Simulation summary

Q: What does r2SCAN give for a free-standing 1.24 nm thick (100) film of CoSi2 [Fm-3m] (9 atomic layers, both faces Si-terminated, with 7.1 O atoms/nm² adsorbed in an ordered layer on the top face) (remark: magnetic here, unlike the bulk, perhaps spuriously)?
A: The height of O above the film's highest atom is 1.13 Å and the shortest distance from adsorbed O to Si is 1.72 Å.

Task: estimate the ωB97X-D3(BJ) result for the ligand redistribution Co(CH₂CHCH₂)(CO)₃(g) + SiCl₄(g) → CoCl(CO)₃(g) + SiCl₃CH₂CHCH₂(g).
Answer: reaction entropy at 298 K and 1 bar 71.0 J/(mol K) and zero-point contribution to the reaction enthalpy -9.9 kJ/mol

Task: estimate the HSE06 on r²SCAN geometries result for a Zn atom (neighbours O at 1.97, 1.99 and 2.06 Å; H at 1.63 Å; nearest metal Zn at 2.81 Å; 1.63 Å from the defect) at interstitial H (charge -1; as H on metal; nearest metals Zn at 1.6 Å, Zn at 1.7 Å, Zn at 2.8 Å, Zn at 2.8 Å and Ga at 3.0 Å) in amorphous In-Ga-Zn-O (In:Ga:Zn = 2:1:3) (remark: such values missed their lab check; a learned potential made the glass; usually not the lowest form at this charge).
Answer: quadrupole coupling C_Q of ⁶⁷Zn 15.5 MHz and field-gradient asymmetry η 0.13

Task: estimate the rev-vdW-DF2 result for *CH₃NH₂ → *CH₃ + *NH₂ on the Si-terminated (110) facet of Mo₅Si₃ (remark: this method missed its lab check; only an estimate, as no saddle converged).
Answer: activation barrier from the adsorbed reactant 1.47 eV and energy of the transition state relative to the gas-phase reactant 0.38 eV

Task: estimate the ωB97X-D3(BJ) result for gaseous Al(OH)(Me-amd)2⁺ (doublet, cation of: bis(N,N'-dimethylacetamidinato)(hydroxo)aluminium).
Answer: zero-point energy 7.574 eV

Q: What does ωB97X-D3(BJ) give for gaseous Si(OMe)3(Me-amd)⁻ (doublet, anion of: (N,N'-dimethylacetamidinato)trimethoxysilane) (remark: the ion is at best metastable)?
A: The Hirshfeld charge on the Si atom is 0.49 e, the least positive Hirshfeld charge on one methoxo ligand is -0.31 e, the most positive Hirshfeld charge on one methoxo ligand is -0.26 e, the Hirshfeld charge on the N,N'-dimethylacetamidinato ligand is -0.65 e, the Hirshfeld spin population on the Si atom is 0.04 and the lowest Hirshfeld spin population on one methoxo ligand is 0.00.

Q: What does vdW-DF2 give for NH₂ adsorbed at the bare (110) facet of IrO₂ (coverage 0.83 per nm², intact) (remark: the thin slab distorts)?
A: The shortest bond from adsorbate N to surface Ir is 1.95 Å.

Q: What does RPBE-D3//r²SCAN+rVV10 give for C2H4 adsorbed on chlorinated monoclinic HfO2(-111), with 2.3 terminal Cl and 6.9 bridging Cl per nm² (coverage 0.76 per nm², intact) (remark: not checked against measurements)?
A: The adsorption energy (negative if bound) is -0.26 eV.

Q: What does LAK on r²SCAN geometries give for an H atom (of a hydroxyl; nearest O at 0.971 and 2.40 Å; its O has In at 2.17 Å (which has 5 O), In at 2.26 Å (6 O), Zn at 2.26 Å (5 O)) at interstitial H (charge +1; as a hydroxyl; nearest metals In at 2.6 Å, Zn at 2.7 Å, In at 2.8 Å, Zn at 2.9 Å and In at 3.0 Å) in amorphous In-Ga-Zn-O (In:Ga:Zn = 1:2:1) (remark: such values missed their lab check, which had only other elements; a learned potential made the glass)?
A: The quadrupole coupling C_Q of ²H is 0.285 MHz and the field-gradient asymmetry η is 0.04.

Task: estimate the LDA on r²SCAN+rVV10 geometries result for a ferroelectric Pca2_1 Hf₀.₅Zr₀.₅O₂(001) film sandwiched between Mo(110) electrodes under short-circuit conditions (8 cation planes thick, ordered alloy, bcc Mo strained to fit the film, abrupt single-domain model, polarization counted from cubic fluorite, with 1/2 O removed for each outermost cation at its top interface, polarized away from the top interface) (remark: not checked against measurements).
Answer: out-of-plane electric field in the film (negative if it opposes the polarization) 0.6 MV/cm

Q: What does harmonic transition-state theory on RPBE//rev-vdW-DF2 give for CHCHC* → CCHC* + H* on Si-terminated HfSi(210) (b < c < a)?
A: The log10 of the forward rate constant in s⁻¹ (200 °C) is 1.3, the log10 of the forward rate constant in s⁻¹ (300 °C) is 3.4, the log10 of the forward rate constant in s⁻¹ (400 °C) is 4.9 and the log10 of the backward rate constant in s⁻¹ (300 °C, per site at unit coverages) is 8.0.

Q: What does r²SCAN ΔSCF on r²SCAN+rVV10 geometries give for a surface Y atom (bonded to 5 O, and to O of the adsorbate; 1.0 Å below the adsorbate-free surface's top heavy atom) beside intact adsorbed MoO2Cl2 on clean bixbyite Y₂O₃(111) surface (coverage 0.52 per nm²) (remark: its lab check passed, but had no case like this; partly dissociated, with a bond stretched by over 18%; at best metastable, as a reacted form is lower; less sure for a transition metal in a compound)?
A: The core-level Y 3d5/2 binding-energy shift (relative to the substrate's own line) is 0.49 eV, the initial-state part of the Y 3d5/2 shift (relative to the substrate's own line) is 0.43 eV and the final-state (screening) part of the Y 3d5/2 shift (relative to the substrate's own line) is 0.06 eV.

Q: What does LAK on r²SCAN geometries give for an O atom (bonded to 1 Ga and 3 Zn at 1.91 to 2.08 Å) in amorphous Ga-Zn mixed oxide with a molar Ga-to-Zn ratio of 1:5 (defect-free, quenched sample 6) (remark: such values missed their lab check; a learned potential made the glass)?
A: The quadrupole coupling C_Q of ¹⁷O is -3.22 MHz.

Q: What does r²SCAN+rVV10 give for the initially bare GaN(101̄0) surface at HBr coverage of 6.1 nm⁻² (0.99 nm² cell) (remark: from a provisional projection)?
A: The mean ICOHP of the intact back bonds to N before the modification (surface Ga bonded to 1 Br of the added atoms) is -6.69 eV and the mean ICOHP of the intact back bonds to N after the modification (surface Ga bonded to 1 Br of the added atoms) is -5.43 eV.

Q: What does RPBE ΔSCF on r²SCAN+rVV10 geometries give for a C atom (in C4H10NSi; bonded to 3 H and C; one of 2 alike) of reacted SiH3(NEt2) (split into C4H10NSi (on Rh) and 3 × H (on Rh)) on bare Rh(111) (coverage 1.01 per nm²) (remark: not checked against measurements; other products may be lower; the hole is probably overscreened in this small cell; a charge-transfer final state, so the main line may lie higher)?
A: The core-level C 1s binding-energy shift (relative to C bonded to 3 H and C in gaseous SiH3(NEt2), after adding the adsorbate-free surface's work function) is -0.80 eV.

Q: What does ωB97X-D3(BJ) give for the transition state of the gas-phase protolysis Rh(MeCp)(chd) + CH3OH → Rh(CH3O)(chd) + MeCpH (singlet path; MeCpH: 1-methylcyclopentadiene, chd: 1,3-cyclohexadiene)?
A: The H-C distance (forming bond) is 1.33 Å and the H-C Mayer bond order (forming bond) is 0.55.

Q: What does r²SCAN with semicore states give for an O atom (bonded to 3 In at 2.06 to 2.16 Å) in amorphous In-Zn mixed oxide with a molar In-to-Zn ratio of 5:1 (defect-free, quenched sample 4) (remark: such values missed their lab check; a learned potential made the glass)?
A: The quadrupole coupling C_Q of ¹⁷O is 4.86 MHz.

Task: estimate the transition-state theory with Eckart tunneling on PBE0-D3(BJ)//ωB97X-D3(BJ) result for the gas-phase reaction Hf(MeCp)2(CH3)2 + Si(OH)(CH3)(OSiH3)2 → Hf(OSi(CH3)(OSiH3)2)(MeCp)2(CH3) + CH4 (second reactant: a molecular model of a silanol beside a methyl; surface modeled: a low-k organosilicate) (remark: not checked against measurements; overstated, as the saddle lies below the reactants).
Answer: log10 of the rate constant in cm³ molecule⁻¹ s⁻¹ (100 °C, high-pressure limit) -18.3, log10 of the rate constant in cm³ molecule⁻¹ s⁻¹ (200 °C, high-pressure limit) -18.3, log10 of the rate constant in cm³ molecule⁻¹ s⁻¹ (300 °C, high-pressure limit) -18.4 and log10 of the rate constant in cm³ molecule⁻¹ s⁻¹ (400 °C, high-pressure limit) -18.4

Task: estimate the HSE06 on r²SCAN geometries result for an O atom (bonded to 2 Ga and 1 Zn; 2.99 Å from the defect) at an O vacancy holding two H (charge 0; as two H on metals; the missing O was bonded to 3 Ga; nearest metals Ga at 1.8 Å, Ga at 2.1 Å, Ga at 2.2 Å, Zn at 3.4 Å and Ga at 3.5 Å) in amorphous Ga-Zn mixed oxide with a molar Ga-to-Zn ratio of 2:1 (remark: such values missed their lab check; a learned potential made the glass).
Answer: quadrupole coupling C_Q of ¹⁷O 4.85 MHz

Task: estimate the TASK result for oxygen vacancy near the a-Y₂O₃/a-SiO₂ interface (1.7 Å into the amorphous Y2O3 from interface 1, at a site bonded to 4 Y) (remark: one site in one model; a metastable level in HSE06; not converged with the cell's size; a lower structure may be missing; the same calculation in HSE06 missed its lab check).
Answer: transition level above valence band of amorphous Y2O3 (+2/+1) 3.66 eV

Q: What does rev-vdW-DF2 give for a bilayer of H-MoSTe (S-Mo-Te from the bottom) in AbA CaC stacking (sites lettered from the bottom, anions in capitals) (remark: not checked against measurements; rough, as the gap is nearly or fully closed)?
A: The valence band maximum relative to the vacuum above is -3.539 eV and the conduction band minimum relative to the vacuum above is -3.532 eV.

Task: estimate the ωB97M-V/SMD//B3LYP-D4 result for the aqueous oxidation of the Si-Ge bond of Si(GeH3)(OH)2-GeH3 (a cluster model of SiGe) by H2O2 (no further explicit waters, etchant at 1 mol/L, one-step oxidation) (remark: this method missed its lab check; ωB97M-V's barriers for Ge and SiGe are far above those from measured etch rates).
Answer: Gibbs energy barrier at 25 °C (largest rise from the reactants or any minimum reached first) 132.9 kJ/mol, log10 of the Eyring rate per bond in s⁻¹ (25 °C, 1 mol/L of etchant) -10.5 and log10 of the second-order Eyring rate constant per bond in L mol⁻¹ s⁻¹ (25 °C, dilute limit) -10.5

Q: What does LAK with a full core hole on r²SCAN geometries give for an O atom (neighbours In at 2.04 Å (which has 5 O), In at 2.07 Å (5 O), In at 2.10 Å (5 O); 2.58 Å from the defect) at an O vacancy (charge +2; the missing O was bonded to 3 In and 1 Ga; nearest metals In at 2.4 Å, In at 2.5 Å, Ga at 2.7 Å, In at 2.7 Å and Ga at 3.2 Å) in amorphous In-Ga mixed oxide with a molar In-to-Ga ratio of 1:1 (1 eV broadening, energy scale calibrated to ZnO's measured peak) (remark: not checked against measurements; a learned potential made the glass; the structure isn't a minimum in HSE06)?
A: The peak cross-section of the O K-edge absorption (1st of 3 peaks) is 0.93 Mb, the peak cross-section of the O K-edge absorption (2nd of 3 peaks) is 0.73 Mb and the peak cross-section of the O K-edge absorption (3rd of 3 peaks) is 0.47 Mb.

Q: What does r2SCAN give for the (F_O–Vac_O) defect complex in zircon-type ZrSiO₄ (charge +1)?
A: The Bader charge of Zr (mean over 2 atoms 3.3 Å from the defect's centre) is 2.75 e, the Bader charge of O (mean over 2 atoms 3.3 Å from the defect's centre) is -1.48 e, the Bader charge of O (one atom 3.6 Å from the defect's centre) is -1.49 e, the Bader charge of O (one atom 3.7 Å from the defect's centre) is -1.49 e, the Bader charge of O (one atom 3.8 Å from the defect's centre) is -1.49 e and the Bader charge of O (one atom 4.5 Å from the defect's centre) is -1.47 e.

Task: estimate the RPBE-D3//r²SCAN+rVV10 result for ZnEt2 adsorbed on fluorinated α-Al2O3(0001), with 5.1 terminal F and 5.1 bridging F per nm² (coverage 0.73 per nm², intact) (remark: not checked against measurements; at best metastable, as a reacted form is lower in r2SCAN+rVV10; a bond of the surface opens).
Answer: adsorption energy (negative if bound) -0.50 eV

Q: What does transition-state theory on RPBE//r²SCAN+rVV10 give for the reaction WCl5 → WCl4* + Cl* (dissociative adsorption) on clean rhenium (0001) surface (1.05 nm² cell) (remark: r2SCAN+rVV10 missed its lab check on barriers; a barrierless path may exist; a lower path may exist)?
A: The log10 of the rate constant of crossing the barrier in s⁻¹ (from the adsorbed state, 100 °C) is 11.6, the log10 of the rate constant of crossing the barrier in s⁻¹ (from the adsorbed state, 200 °C) is 11.7, the log10 of the rate constant of crossing the barrier in s⁻¹ (from the adsorbed state, 300 °C) is 11.8 and the log10 of the rate constant of crossing the barrier in s⁻¹ (from the adsorbed state, 400 °C) is 11.9.

Task: estimate the ωB97X-D3(BJ) result for gaseous TiCl3(dmae)⁺ (doublet, rearranged, cation of: trichloro(2-dimethylaminoethoxo)titanium).
Answer: zero-point energy 4.045 eV

Q: What does HSE06-D3(BJ)//r²SCAN+rVV10 give for the etch step (*Si)2(*SiH)Si(OH) + HBr(g) → (*Si)2SiBr(OH) + *SiH2 (HBr breaking the Si-Si dimer bond) on half-OH, half-H terminated Si(100)-(2×1) surface (one of each per dimer, every OH on the same side of the row) (1.18 nm² cell) (remark: not checked against measurements; the surface is metastable, as it has a lower form)?
A: The reaction energy (from the separated reactants to the product) is -1.04 eV.

Q: What does LAK on r²SCAN geometries give for a Ga atom (bonded to 4 O at 1.81 to 1.89 Å) in amorphous In-Ga-Zn-O (In:Ga:Zn = 1:3:6) (defect-free, quenched sample 6) (remark: such values missed their lab check; a learned potential made the glass)?
A: The quadrupole coupling C_Q of ⁷¹Ga is 17.6 MHz.

Task: estimate the transition-state theory on r²SCAN+rVV10 result for the reaction O-Zr(C5H5)(NMe2)2* + H2O2 → O-Zr(C5H5)(NMe2)(OOH)* + HNMe2 (co-reactant's ligand exchange; following O-H* + ZrCp(NMe2)3 → O-Zr(C5H5)(NMe2)2* + HNMe2; the grafted Zr is bonded to one O of the surface) on α-cristobalite SiO2(101) with 4.9 single silanols per nm² (1.63 nm² cell) (remark: this method missed its lab check on barriers; a barrierless path may exist; a lower path may exist).
Answer: log10 of the rate of crossing the barrier in s⁻¹ (from the gas at 1 Torr, per free site, 400 °C) 4.7

Task: estimate the HSE06 result for a Ti_Al center in w-AlN (net spin 1 μB at charge 0 and 2 μB at charge -1).
Answer: mass-weighted displacement ΔQ between the charge states (0/-1) 1.16 amu^½ Å and largest displacement of an atom between the charge states (0/-1) 0.11 Å

Q: What does RPBE//rev-vdW-DF2 give for the reaction Ni(tmeda)(CH3)Cl* + H* → Ni(tmeda)Cl* + CH4* on Al-terminated NiAl(100) (tmeda: tetramethylethylenediamine) (remark: this method puts whole depositions too far uphill; a bond is so stretched that an adsorbate may be little more than its pieces)?
A: The reaction energy (each species adsorbed separately) is -0.66 eV.